Relaxed structures from a DFT study of these cases:
- an O vacancy with added N near the interface of amorphous Al2O3 on amorphous InGaZnO4
- an O vacancy near the interface of amorphous Al2O3 on amorphous InGaZnO4

They can include metastable forms and reference structures, such as a clean host or a free molecule. Learned potentials proposed many of the starting structures, and made any amorphous part.

A periodic cell (Al52Ga20In20NO157Zn20, charge +5), relaxed in r2SCAN:
270
Lattice="11 0 0 0 11 0 0 0 25.6374" pbc="T T T"
O 0.297 9.914 0.23
Ga 8.297 3.668 0.316
O 7.579 9.468 0.255
In 2.596 3.915 0.526
O 5.692 7.154 0.609
Zn 6.93 0.241 0.651
Zn 3.559 0.54 0.671
In 9.442 9.076 0.991
O 9.068 5.207 1.081
Ga 5.726 5.279 1.054
In 3.601 7.473 1.063
O 1.436 7.711 1.131
O 5.92 3.18 1.222
In 0.003 6.128 1.16
O 3.879 5.329 1.425
Zn 10.907 2.909 1.646
O 3.333 9.853 1.627
O 3.146 2.18 1.721
O 9.014 2.567 1.667
O 0.437 0.994 1.757
Zn 1.468 9.634 1.81
O 0.957 4.414 2.222
O 5.829 0.26 2.355
O 9.648 7.508 2.454
O 8.833 10.52 2.503
Ga 5.656 2.081 2.611
O 6.45 5.597 2.811
Zn 8.461 5.802 2.85
Ga 10.371 0.348 3.065
O 4.354 7.724 3.065
O 0.382 9.749 3.437
Ga 2.777 2.109 3.495
Zn 8.62 2.814 3.504
In 4.274 9.89 3.462
O 1.04 6.744 3.667
Zn 4.899 4.798 3.834
O 4.538 2.765 3.943
Ga 10.709 7.989 3.882
O 6.977 1.966 4.009
Ga 1.351 4.915 3.969
In 7.424 10.859 4.014
Zn 2.867 7.168 4.177
In 6.108 7.375 4.221
O 2.964 0.46 4.345
O 9.345 4.434 4.251
O 9.957 1.446 4.485
O 1.59 3.013 4.549
O 3.157 5.248 4.588
O 5.998 9.48 4.551
O 8.042 7.025 4.87
O 2.914 8.908 5.019
Zn 1.46 10.161 5.014
Zn 10.727 3.237 5.333
O 6.186 4.455 5.364
Ga 5.78 2.678 5.527
O 10.634 8.284 5.667
O 0.741 4.993 5.862
In 8.317 5.166 5.887
O 8.379 10.339 5.867
O 5.09 6.906 6.003
Zn 3.498 0.793 6.191
In 2.626 4.157 6.421
In 9.77 0.722 6.62
O 6.75 1.615 6.642
O 4.102 2.544 6.604
In 8.736 8.286 6.577
O 0.741 10.876 6.635
Zn 0.301 6.678 6.693
In 3.848 8.295 6.787
O 9.819 2.798 7.015
O 4.403 10.393 7.08
Zn 5.652 5.479 7.196
O 9.445 6.37 7.35
O 1.744 7.806 7.516
In 6.645 10.701 7.456
O 7.373 4.626 7.631
O 7.044 8.68 7.683
Ga 0.874 9.459 7.811
O 3.991 4.818 7.997
O 1.919 3.117 8.105
In 7.655 2.68 8.329
O 8.394 0.641 8.421
O 10.172 9.208 8.521
Ga 3.926 2.856 8.609
In 10.993 3.266 8.81
O 4.192 8.363 8.864
Zn 8.288 5.618 9.014
Ga 3.984 10.277 8.966
O 5.787 2.676 9.228
O 2.052 9.903 9.215
O 3.58 1.097 9.269
O 10.99 1.232 9.318
O 5.965 6.099 9.412
Zn 2.359 7.846 9.549
In 6.264 8.186 9.523
O 9.074 3.799 9.622
O 5.799 10.467 9.552
Zn 1.75 0.759 9.825
Ga 4.371 5.326 9.812
O 8.45 7.245 10.014
Ga 10.094 8.049 10.012
In 9.562 10.979 9.982
Zn 5.333 1.296 10.423
O 3.661 3.705 10.407
O 0.659 7.221 10.364
O 3.279 6.513 10.764
O 0.517 4.151 10.854
O 8.563 1.602 11.313
O 9.777 9.409 11.255
Ga 2.159 3.349 11.384
O 1.851 1.578 11.569
O 6.109 8.293 11.645
In 9.504 3.82 11.711
Zn 7.805 7.092 11.839
O 3.616 9.193 11.905
N 7.692 1.084 12.047
In 1.421 6.18 11.982
Ga 4.421 7.413 12.047
O 7.969 5.135 12.064
O 4.95 0.926 12.227
Zn 5.343 10.043 12.367
O 5.358 5.917 12.646
O 10.309 0.362 12.935
O 2.235 4.384 12.931
Ga 1.038 1.01 13.082
O 7.533 1.715 13.138
Al 6.724 4.981 13.244
Ga 10.023 9.406 13.164
O 8.528 8.063 13.316
Ga 2.453 9.04 13.343
O 3.085 7.163 13.411
O 0.607 8.302 13.418
Ga 5.539 1.867 13.609
Zn 3.982 4.815 13.558
O 0.112 5.671 13.582
O 9.831 3.23 13.67
O 5.646 3.643 13.666
O 1.87 10.686 13.947
Al 0.415 3.966 14.088
O 6.312 10.115 14.148
O 1.196 2.373 14.252
Ga 7.167 8.53 14.415
Al 0.493 7.004 14.691
In 9.443 1.058 14.777
O 7.307 5.655 14.814
O 9.523 9.938 14.906
O 3.26 9.108 15.12
O 5.672 7.571 15.345
O 5.229 1.417 15.362
O 4.093 5.639 15.417
Al 3.627 7.413 15.359
O 1.912 6.686 15.662
Al 2.14 10.348 15.716
Al 6.15 10.935 15.721
O 10.164 7.242 15.787
O 3.069 3.383 15.863
O 0.652 4.211 15.914
Al 5.796 5.716 15.883
Al 8.577 6.435 15.898
O 7.778 0.464 16.136
Al 1.442 2.437 16.053
Al 2.428 5.024 16.143
O 8.019 8.231 16.173
O 10.552 1.932 16.336
Al 9.928 8.965 16.337
O 2.292 0.952 16.356
O 0.652 9.56 16.363
Al 4.593 2.742 16.456
O 5.801 4.052 16.675
Al 9.829 3.476 16.858
O 8.915 5.001 16.851
O 5.552 9.733 16.858
Al 6.428 8.138 17.012
O 8.138 2.761 17.299
O 6.75 6.295 17.355
O 3.975 7.595 17.361
Al 7.323 4.286 17.567
O 2.798 10.125 17.7
Al 7.913 1.108 17.785
O 2.502 5.182 17.892
Al 4.228 9.255 17.912
O 4.324 1.931 17.97
O 1.517 2.554 18.07
Al 1.087 9.546 18.083
Al 2.673 1.029 18.185
Al 2.766 6.828 18.434
O 10.139 9.048 18.353
O 10.313 3.449 18.586
O 1.386 7.902 18.594
O 6.515 0.479 18.651
O 9.384 0.748 18.704
O 6.792 8.412 18.731
O 0.91 0.157 18.846
Al 10.931 1.741 18.795
Al 1.215 4.253 18.757
O 0.122 5.653 18.882
Al 7.262 6.697 19.171
O 7.58 4.701 19.282
O 9.001 6.773 19.299
Al 10.739 7.349 19.261
Al 9.483 4.979 19.366
Al 5.154 1.463 19.506
Al 9.511 10.23 19.614
O 4.605 9.278 19.664
Al 6.419 9.907 19.821
O 3.376 0.821 19.906
O 3.494 6.678 20.019
O 5.986 6.302 20.339
O 1.921 4.2 20.418
O 0.499 1.866 20.51
O 6.033 2.766 20.461
O 8.043 10.124 20.499
Al 1.031 0.126 20.741
Al 6.154 4.562 20.847
Al 4.908 7.697 20.794
O 2.104 9.689 20.826
O 5.616 0.301 20.899
O 9.826 4.652 21.039
O 0.149 7.398 20.991
O 10.499 10.274 21.034
Al 3.796 10.388 20.986
Al 2.992 5.432 21.155
O 6.274 8.714 21.46
Al 1.34 2.952 21.558
O 4.414 4.511 21.687
Al 6.635 1.622 21.834
Al 1.701 8.13 21.782
Al 0.113 5.742 21.902
O 3.667 8.258 22.012
Al 7.641 9.581 22.146
O 1.873 6.27 22.224
O 8.293 2.309 22.252
O 7.217 4.823 22.324
O 1.033 0.398 22.538
O 2.73 2.397 22.541
Al 8.881 4.14 22.455
O 0.52 3.966 22.701
O 3.899 10.891 22.778
Al 10.636 10.188 22.863
O 7.046 0.076 23.022
Al 4.17 3.312 22.967
O 9.103 9.04 22.999
O 5.637 2.342 23.151
O 9.835 5.891 23.161
Al 2.497 0.794 23.324
O 0.8 8.816 23.267
O 5.06 6.435 23.552
Al 4.189 7.911 23.641
Al 6.604 5.742 23.723
Al 5.39 10.824 23.747
Al 9.312 7.426 23.784
Al 8.718 1.658 23.862
O 10.031 0.5 24.181
O 9.333 3.493 24.221
O 7.617 7.136 24.225
O 5.408 9.118 24.247
Al 0.109 3.947 24.376
O 4.096 3.451 24.734
O 2.874 8.051 24.774
O 2.158 0.549 24.988
Al 5.745 2.62 25.047
Al 1.086 8.378 25.002
O 6.703 4.571 25.108
O 5.214 0.792 25.25
O 7.526 1.918 25.181
O 1.058 5.14 25.248
O 10.317 7.644 25.233
Al 6.585 8.209 25.202
O 0.579 2.587 25.397
Al 0.452 0.752 25.505

A periodic cell (Al52Ga20In20NO157Zn20, charge +4, net moment 1 μB), relaxed in r2SCAN:
270
Lattice="11 0 0 0 11 0 0 0 25.6374" pbc="T T T"
O 0.299 9.902 0.225
Ga 8.292 3.67 0.319
O 7.594 9.47 0.256
In 2.598 3.922 0.545
O 5.708 7.153 0.617
Zn 6.918 0.231 0.682
Zn 3.568 0.548 0.693
In 9.447 9.065 1.023
O 9.065 5.211 1.075
Ga 5.729 5.278 1.081
In 3.617 7.494 1.078
O 1.443 7.705 1.129
O 5.926 3.182 1.238
In 0.009 6.118 1.164
O 3.878 5.351 1.41
Zn 10.912 2.89 1.648
O 3.364 9.841 1.635
O 0.432 0.975 1.735
O 3.124 2.186 1.726
O 9.011 2.567 1.656
Zn 1.497 9.637 1.794
O 0.948 4.405 2.233
O 5.824 0.279 2.35
O 9.685 7.482 2.466
Ga 5.716 2.083 2.645
O 8.851 10.472 2.569
O 6.468 5.591 2.835
Zn 8.49 5.763 2.872
Ga 10.402 0.329 3.072
O 4.415 7.739 3.079
O 0.43 9.735 3.431
Ga 2.831 2.106 3.514
Zn 8.668 2.793 3.511
In 4.367 9.911 3.46
O 1.1 6.73 3.68
Zn 4.95 4.802 3.913
Ga 10.763 7.971 3.88
O 4.579 2.768 3.958
Ga 1.352 4.891 3.989
O 7.011 1.956 4.055
Zn 2.931 7.158 4.203
In 6.176 7.404 4.234
In 7.588 10.907 4.205
O 3.027 0.452 4.347
O 9.364 4.429 4.255
O 9.935 1.433 4.443
O 1.613 2.983 4.552
O 3.174 5.226 4.599
O 6.109 9.511 4.551
O 8.089 7.028 4.909
O 2.994 8.909 5.031
Zn 1.522 10.153 4.986
Zn 10.746 3.082 5.348
O 6.222 4.421 5.412
Ga 5.807 2.645 5.58
O 10.693 8.261 5.66
O 0.745 4.934 5.869
In 8.343 5.149 5.898
O 5.134 6.876 5.991
O 8.509 10.389 6.059
Zn 3.487 0.75 6.235
In 2.644 4.132 6.426
O 4.113 2.513 6.614
In 8.802 8.297 6.633
O 6.785 1.596 6.709
Zn 0.347 6.644 6.667
O 0.901 10.872 6.652
In 3.944 8.299 6.798
In 9.915 0.613 7.102
O 9.867 2.731 7.055
O 4.454 10.389 7.127
Zn 5.682 5.481 7.251
O 9.499 6.344 7.348
O 1.832 7.734 7.482
In 6.707 10.714 7.597
O 7.412 4.624 7.66
O 7.041 8.668 7.692
Ga 0.956 9.375 7.743
O 3.992 4.8 8.001
O 1.935 3.081 8.12
O 10.21 9.154 8.322
In 7.663 2.681 8.407
Ga 3.942 2.839 8.622
O 8.373 0.644 8.69
In 0.02 3.303 8.816
O 4.21 8.351 8.888
Zn 8.393 5.64 8.98
Ga 3.993 10.264 9.007
O 10.928 1.177 9.213
O 5.771 2.679 9.241
O 2.057 9.873 9.197
O 3.579 1.085 9.28
O 5.931 6.099 9.402
Zn 2.356 7.827 9.529
In 6.279 8.173 9.547
O 9.123 3.843 9.608
O 5.783 10.454 9.642
Zn 1.723 0.754 9.716
Ga 4.347 5.33 9.825
Ga 10.068 8.159 9.893
O 8.446 7.279 9.97
O 0.603 7.261 10.297
O 3.658 3.708 10.422
In 9.525 0.343 10.492
Zn 5.359 1.327 10.48
O 3.224 6.51 10.769
O 0.515 4.176 10.852
O 9.736 9.426 11.187
O 8.255 1.907 11.311
Ga 2.152 3.354 11.376
O 1.777 1.588 11.473
In 9.419 3.801 11.714
O 6.097 8.287 11.681
Zn 7.838 7.106 11.803
In 1.322 6.169 11.903
O 3.597 9.214 11.887
Ga 4.391 7.425 12.041
O 7.941 5.171 12.056
N 7.696 1.005 12.166
O 4.922 0.984 12.277
Zn 5.328 10.092 12.33
O 5.299 5.892 12.583
O 10.302 0.414 12.681
O 2.191 4.397 12.926
Ga 1.034 1.014 13.018
Ga 10.008 9.383 13.071
Al 6.681 5.01 13.219
O 8.513 8.078 13.295
Ga 2.432 9.04 13.322
O 7.558 1.585 13.397
O 3.096 7.193 13.425
O 0.586 8.277 13.36
Zn 3.952 4.801 13.543
O 0.071 5.67 13.547
Ga 5.655 1.889 13.632
O 9.851 3.222 13.647
O 5.628 3.677 13.7
O 1.766 10.662 13.923
Al 0.441 3.967 14.034
O 6.244 10.096 14.145
O 1.216 2.361 14.198
Ga 7.097 8.512 14.342
In 9.345 1.129 14.648
Al 0.459 6.995 14.657
O 7.272 5.698 14.783
O 9.588 10.025 14.771
O 3.208 9.125 15.118
Al 3.589 7.422 15.327
O 5.641 7.587 15.336
O 5.264 1.436 15.388
O 4.069 5.647 15.405
O 1.875 6.682 15.636
O 10.121 7.274 15.741
Al 2.078 10.354 15.694
Al 6.149 10.929 15.714
O 3.059 3.377 15.851
O 0.658 4.204 15.867
Al 5.772 5.735 15.868
Al 8.532 6.457 15.9
Al 1.419 2.429 16.007
Al 2.41 5.021 16.117
O 8.006 8.306 16.113
O 7.796 0.359 16.167
O 10.52 1.93 16.241
Al 9.872 9.021 16.226
O 2.269 0.949 16.337
Al 4.587 2.748 16.447
O 0.593 9.582 16.358
O 5.778 4.085 16.687
Al 9.81 3.452 16.811
O 8.903 4.983 16.791
O 5.515 9.746 16.859
Al 6.431 8.184 16.984
O 8.113 2.734 17.247
O 6.8 6.337 17.299
O 3.944 7.593 17.344
Al 7.326 4.267 17.532
O 2.754 10.124 17.7
Al 7.908 1.083 17.768
O 2.48 5.179 17.87
Al 4.187 9.252 17.894
O 4.298 1.943 17.968
O 1.485 2.546 18.055
Al 1.034 9.546 18.076
Al 2.65 1.026 18.17
Al 2.741 6.825 18.416
O 10.13 9.054 18.383
O 10.284 3.443 18.55
O 1.365 7.899 18.577
O 6.502 0.488 18.652
O 9.37 0.762 18.716
Al 1.204 4.249 18.739
O 6.789 8.421 18.712
Al 10.915 1.746 18.811
O 0.886 0.159 18.854
O 0.11 5.646 18.881
Al 7.253 6.7 19.137
O 7.572 4.698 19.242
Al 10.721 7.355 19.247
O 8.989 6.764 19.28
Al 9.471 4.971 19.351
Al 5.138 1.468 19.496
O 4.589 9.276 19.649
Al 9.503 10.238 19.621
Al 6.406 9.912 19.805
O 3.355 0.823 19.899
O 3.478 6.674 20
O 5.975 6.298 20.306
O 1.917 4.193 20.402
O 0.488 1.872 20.519
O 6.019 2.769 20.459
O 8.028 10.127 20.495
Al 1.024 0.127 20.745
Al 6.135 4.565 20.843
Al 4.893 7.696 20.774
O 2.096 9.687 20.831
O 5.595 0.303 20.89
O 9.809 4.644 21.027
O 0.135 7.4 20.98
O 10.485 10.289 21.047
Al 3.788 10.395 20.977
Al 2.978 5.433 21.141
O 6.261 8.708 21.445
Al 1.34 2.955 21.558
O 4.4 4.516 21.684
Al 6.62 1.62 21.834
Al 1.689 8.127 21.778
Al 0.095 5.744 21.889
O 3.66 8.238 22.007
Al 7.626 9.576 22.138
O 1.857 6.266 22.209
O 8.28 2.307 22.252
O 7.204 4.828 22.316
O 1.036 0.396 22.543
O 2.728 2.4 22.545
Al 8.868 4.141 22.451
O 0.512 3.971 22.693
O 3.895 10.884 22.775
Al 10.627 10.188 22.869
O 7.027 0.071 23.009
Al 4.165 3.321 22.976
O 9.09 9.037 22.995
O 9.819 5.896 23.145
O 5.631 2.351 23.151
Al 2.499 0.793 23.33
O 0.789 8.807 23.266
O 5.053 6.422 23.556
Al 4.188 7.902 23.639
Al 6.599 5.738 23.731
Al 9.308 7.428 23.787
Al 5.383 10.816 23.752
Al 8.714 1.663 23.865
O 10.025 0.496 24.176
O 9.328 3.495 24.212
O 7.613 7.133 24.225
O 5.413 9.108 24.245
Al 0.109 3.937 24.372
O 4.092 3.448 24.743
O 2.876 8.053 24.774
O 2.166 0.541 24.995
Al 1.085 8.37 25.004
Al 5.744 2.617 25.057
O 6.699 4.567 25.113
O 5.21 0.789 25.245
O 7.52 1.914 25.179
O 1.055 5.129 25.248
O 10.312 7.637 25.237
Al 6.595 8.211 25.21
O 0.571 2.575 25.385
Al 0.453 0.742 25.501

A periodic cell (Al52Ga20In20NO157Zn20, charge +4, net moment 1 μB), relaxed in r2SCAN:
270
Lattice="11 0 0 0 11 0 0 0 25.6374" pbc="T T T"
Ga 8.312 3.669 0.308
O 7.607 9.466 0.284
O 0.323 9.935 0.25
In 2.617 3.937 0.547
O 5.734 7.166 0.621
Zn 6.922 0.23 0.656
Zn 3.573 0.576 0.72
O 9.114 5.21 1.048
Ga 5.757 5.295 1.049
In 9.472 9.088 1.034
In 0.043 6.146 1.149
In 3.651 7.517 1.077
O 1.476 7.732 1.136
O 5.944 3.201 1.222
O 3.914 5.361 1.433
Zn 10.925 2.933 1.649
O 9.027 2.588 1.675
O 3.382 9.89 1.688
O 0.453 1.02 1.766
O 3.153 2.208 1.761
Zn 1.52 9.658 1.808
O 0.981 4.443 2.221
O 5.872 0.277 2.364
O 9.715 7.496 2.486
Ga 5.754 2.089 2.611
O 8.913 10.5 2.578
O 6.529 5.617 2.805
Zn 8.547 5.754 2.839
Ga 10.45 0.357 3.113
O 4.465 7.776 3.057
Zn 8.718 2.809 3.535
O 0.473 9.764 3.458
In 4.381 9.947 3.514
Ga 2.881 2.117 3.556
O 1.154 6.774 3.671
Zn 5 4.822 3.834
O 4.639 2.805 3.929
Ga 10.804 7.997 3.894
O 7.06 1.97 4.006
Ga 1.42 4.932 3.958
In 7.58 10.908 4.139
O 9.417 4.454 4.248
Zn 2.987 7.192 4.172
In 6.248 7.428 4.17
O 3.104 0.515 4.472
O 10.015 1.447 4.527
O 1.661 3.037 4.546
O 3.249 5.266 4.575
O 6.144 9.509 4.553
O 8.13 7.059 4.954
O 3.031 8.917 5.029
Zn 1.611 10.207 4.976
Zn 10.818 3.191 5.353
O 6.331 4.422 5.354
Ga 5.835 2.652 5.513
O 10.728 8.287 5.678
O 0.804 5.004 5.822
In 8.435 5.187 5.91
O 5.187 6.92 5.919
O 8.525 10.381 5.998
In 2.722 4.259 6.421
Zn 3.416 0.85 6.491
O 6.854 1.619 6.614
O 4.183 2.648 6.579
O 0.937 10.899 6.63
Zn 0.424 6.684 6.662
In 8.852 8.313 6.66
In 4.001 8.306 6.787
In 9.947 0.699 6.896
O 9.868 2.834 7.04
Zn 5.733 5.429 7.003
O 4.561 10.369 7.045
O 9.603 6.339 7.364
O 1.883 7.778 7.473
In 6.75 10.729 7.494
O 7.433 4.764 7.706
Ga 0.97 9.421 7.744
O 7.12 8.69 7.757
O 4.16 4.972 8.001
O 1.999 3.314 8.099
In 7.757 2.739 8.257
O 10.25 9.142 8.372
O 8.444 0.677 8.552
Ga 4.048 2.865 8.583
O 3.416 1.087 8.767
In 0.104 3.266 8.852
O 4.287 8.366 8.893
Ga 4.044 10.307 8.92
Zn 8.627 5.61 8.987
O 0.037 1.146 9.091
O 5.867 2.624 9.106
O 2.112 9.848 9.191
Zn 2.347 7.828 9.488
In 6.334 8.285 9.616
O 5.808 10.54 9.571
O 9.167 3.723 9.662
Zn 1.777 0.718 9.771
Ga 4.452 5.38 9.816
Ga 10.113 8.149 9.941
O 6.056 6.204 10.017
O 8.504 7.262 9.998
In 9.553 0.345 10.321
O 3.806 3.701 10.304
O 0.607 7.149 10.258
Zn 5.831 1.345 10.473
O 3.246 6.535 10.727
O 0.659 3.926 10.898
O 9.916 9.503 11.219
O 7.815 1.484 11.259
Ga 2.423 3.255 11.417
O 2.143 1.462 11.525
Zn 7.519 6.524 11.523
In 1.251 5.852 11.733
O 5.794 8.584 11.718
In 9.371 3.243 11.798
Ga 4.175 7.691 11.873
O 3.234 9.369 11.884
O 10.309 1.315 12.098
O 4.938 1.189 12.162
O 8.095 4.785 12.181
N 7.692 0.585 12.309
Zn 4.938 10.31 12.432
O 2.609 4.529 12.708
Ga 0.985 1.127 12.908
O 5.932 6.325 12.966
O 8.229 7.814 13.048
Ga 9.701 8.92 12.961
O 0.48 8.049 13.274
Ga 2.146 9.032 13.331
O 7.471 1.311 13.435
Al 6.992 4.944 13.496
Zn 4.189 5.21 13.466
O 0.086 5.408 13.481
O 3.355 7.234 13.45
Ga 5.645 2.019 13.586
O 5.677 3.803 13.672
Ga 6.494 8.118 13.695
O 1.347 10.654 13.901
O 1.079 2.474 14.143
O 9.417 3.145 14.055
O 6.003 9.909 14.076
Al 0.008 3.852 14.273
O 9.543 10.005 14.437
Al 0.426 6.773 14.552
In 9.205 1.097 14.812
O 7.384 5.575 15.076
O 2.925 9.107 15.075
O 5.268 1.444 15.317
Al 3.583 7.45 15.348
O 5.649 7.568 15.408
O 4.097 5.644 15.455
O 1.864 6.572 15.492
O 10.077 7.192 15.546
Al 6.084 10.844 15.581
Al 1.833 10.349 15.694
O 2.996 3.34 15.851
Al 9.76 8.97 15.897
Al 1.365 2.419 16.036
O 0.465 4.151 15.991
Al 5.777 5.744 15.995
Al 2.466 5 16.091
Al 8.529 6.476 16.15
O 7.738 0.251 16.164
O 2.202 0.923 16.28
O 10.505 1.844 16.332
O 8.154 8.299 16.328
Al 4.548 2.712 16.445
O 0.336 9.628 16.416
O 5.731 4.059 16.782
O 5.442 9.762 16.827
Al 9.798 3.424 16.881
Al 6.506 8.286 16.951
O 8.924 4.996 17.077
O 8.085 2.68 17.212
O 3.826 7.61 17.293
O 6.78 6.376 17.392
Al 7.298 4.202 17.618
O 2.633 10.083 17.666
Al 7.864 1.023 17.777
O 2.427 5.173 17.838
O 4.246 1.863 17.937
Al 4.112 9.257 17.873
O 1.464 2.526 18.051
Al 0.888 9.51 18.141
Al 2.581 0.973 18.164
Al 2.69 6.811 18.41
O 10.264 3.403 18.616
O 1.319 7.857 18.561
O 6.459 0.478 18.672
O 9.324 0.738 18.743
Al 1.169 4.234 18.748
O 6.755 8.485 18.722
O 10.188 9.03 18.73
Al 10.885 1.718 18.834
O 0.861 0.161 18.883
O 0.088 5.636 18.96
Al 7.217 6.78 19.167
O 7.51 4.619 19.328
O 8.942 6.742 19.336
Al 10.684 7.358 19.342
Al 9.43 4.96 19.353
Al 5.078 1.443 19.5
O 4.534 9.271 19.636
Al 9.465 10.263 19.738
Al 6.364 9.926 19.83
O 3.31 0.793 19.899
O 3.465 6.667 19.976
O 5.958 6.316 20.318
O 1.94 4.174 20.389
O 0.487 1.878 20.539
O 5.963 2.74 20.465
O 7.968 10.171 20.558
Al 0.998 0.14 20.79
Al 6.159 4.557 20.802
Al 4.862 7.7 20.757
O 5.538 0.286 20.909
O 2.042 9.677 20.861
Al 3.744 10.371 20.994
O 9.784 4.649 21.051
Al 2.983 5.426 21.128
O 0.104 7.391 21.065
O 10.428 10.396 21.159
O 6.228 8.706 21.455
Al 1.363 2.953 21.559
O 4.414 4.535 21.682
Al 6.591 1.601 21.827
Al 1.664 8.118 21.811
Al 0.095 5.72 21.91
O 3.645 8.243 22.007
O 8.258 2.287 22.248
O 1.871 6.255 22.208
Al 7.597 9.566 22.176
O 7.197 4.82 22.311
Al 8.841 4.099 22.439
O 2.752 2.409 22.55
O 1.046 0.418 22.594
O 0.536 3.97 22.691
O 3.875 10.87 22.803
Al 10.62 10.216 22.93
O 7.009 0.074 23.033
Al 4.18 3.343 22.971
O 9.075 9.041 23.033
O 5.63 2.348 23.161
O 9.87 5.876 23.219
O 0.785 8.823 23.3
Al 2.511 0.821 23.359
O 5.059 6.433 23.589
Al 4.201 7.917 23.634
Al 6.609 5.746 23.713
Al 9.335 7.427 23.8
Al 5.368 10.823 23.764
Al 8.704 1.654 23.863
O 10.018 0.506 24.223
O 9.326 3.478 24.198
O 7.63 7.131 24.22
O 5.432 9.114 24.25
Al 0.1 3.982 24.363
O 4.107 3.47 24.746
O 2.901 8.091 24.785
O 2.176 0.592 25.03
Al 5.75 2.624 25.049
Al 1.108 8.401 25.023
O 6.724 4.579 25.103
O 7.525 1.916 25.19
O 1.087 5.151 25.24
Al 6.619 8.213 25.204
O 5.21 0.798 25.262
O 10.329 7.664 25.262
O 0.562 2.616 25.394
Al 0.461 0.782 25.526
